[GGA-PBEsol] PtB [R-3m], Cl substituting for B, 1 in 14: electronic DOS in a window of about ±0.4 eV centered on the Fermi energy = 0.265 states/eV per atom
[SCAN] NiCoRuV [Pmmm], Ag_Ru defect, 25% Ag (remark: doubtful): electronic DOS in a window of about ±0.4 eV centered on the Fermi energy = 0.584 states/eV per atom, spin polarization near EF = -37.49 %, total spin moment per cell = 4.082 Bohr magnetons, largest atomic spin magnetic moment = 1.667 Bohr magnetons
[WC] BiY4Te2S [Imma]: electronic DOS in a window of about ±0.4 eV centered on the Fermi energy = 0.486 states/eV per atom
[HSE12s] Al2In2N3P [Pm]: electronic DOS in a window of about ±0.4 eV centered on the Fermi energy = 0.026 states/eV per atom
[r²SCAN] AlMo2 [P-3m1]: electronic DOS in a window of about ±0.4 eV centered on the Fermi energy = 0.470 states/eV per atom
[rev-vdW-DF2] Sn3TiS4Te4 [C2], Nb_Sn defect (next to 2 S and 4 Te), 1 in 6: electronic DOS in a window of about ±0.4 eV centered on the Fermi energy = 0.388 states/eV per atom
[r²SCAN] Pb3InZr5 [P63/mcm], Zn_In defect, 1 in 4: electronic DOS in a window of about ±0.4 eV centered on the Fermi energy = 0.640 states/eV per atom
[r²SCAN] TaTi [P4/mmm], neutral v_Ta defect (14-fold site), 32-atom cell: electronic DOS in a window of about ±0.4 eV centered on the Fermi energy = 1.411 states/eV per atom
[rev-vdW-DF2] La8Ge5Sb [I-4], neutral v_Ge defect (site 2 of 2), 28-atom cell: electronic DOS in a window of about ±0.4 eV centered on the Fermi energy = 0.806 states/eV per atom
[r²SCAN] RhAg2Cl6 [R-3]: electronic DOS in a window of about ±0.4 eV centered on the Fermi energy = 0.890 states/eV per atom
[HSE] Mg4Au2Zn [R-3m], neutral Au-on-Mg antisite (11-fold site), 28-atom cell: electronic DOS in a window of about ±0.4 eV centered on the Fermi energy = 0.274 states/eV per atom
[optB88-vdW] RuPb2 [P42/mnm]: electronic DOS in a window of about ±0.4 eV centered on the Fermi energy = 0.571 states/eV per atom
[vdW-DF3-opt2] AlTi2 [I4/mmm]: electronic DOS in a window of about ±0.4 eV centered on the Fermi energy = 0.911 states/eV per atom
[HSE] SnGa5Ba5 [P-6m2], Hg_Ga defect (3-fold site), 1 in 20: electronic DOS in a window of about ±0.4 eV centered on the Fermi energy = 0.279 states/eV per atom
[TM] LaCaN4 [C2], neutral N_i defect, 24-atom cell: electronic DOS in a window of about ±0.4 eV centered on the Fermi energy = 0.441 states/eV per atom
[HISS] GaZn2Ru4Ge [P4/mmm], Si_Ge defect, 1 in 4: electronic DOS in a window of about ±0.4 eV centered on the Fermi energy = 0.742 states/eV per atom
[OFR2] Mg5Zn [R32], neutral Zn vacancy, 48-atom cell (remark: doubtful): electronic DOS in a window of about ±0.4 eV centered on the Fermi energy = 0.342 states/eV per atom
[HSE] C11b PdTi2, Ge_Pd defect, 1 in 9: electronic DOS in a window of about ±0.4 eV centered on the Fermi energy = 0.492 states/eV per atom
[r²SCAN] NbSc2B6 [P6/mmm]: electronic DOS in a window of about ±0.4 eV centered on the Fermi energy = 0.171 states/eV per atom, Hill shear modulus = 239.3 GPa, Young's modulus E in the Hill approximation = 533.3 GPa, elastic constant C11 = 587.5 GPa, elastic constant C12 = 46.51 GPa, elastic constant C13 = 96.18 GPa
[BEEF-vdW] Hf3ZrO [Pm-3m], N substituting for O, 12.5% N: electronic DOS in a window of about ±0.4 eV centered on the Fermi energy = 0.773 states/eV per atom
[HSE03] Zn8AuMg3 [Cm], neutral Au_Zn defect (site 3 of 4), 36-atom cell: electronic DOS in a window of about ±0.4 eV centered on the Fermi energy = 0.212 states/eV per atom
[AM05] Co7Zr4Ge6 [Im-3m], Sb_Ge defect, 1 in 12: electronic DOS in a window of about ±0.4 eV centered on the Fermi energy = 0.602 states/eV per atom
[HSE] RhLaSi [P213], Ga_Si defect, 1 in 8: electronic DOS in a window of about ±0.4 eV centered on the Fermi energy = 0.398 states/eV per atom
[HSE] Ta5TiC3 [R3], neutral v_Ti defect, 36-atom cell: electronic DOS in a window of about ±0.4 eV centered on the Fermi energy = 0.340 states/eV per atom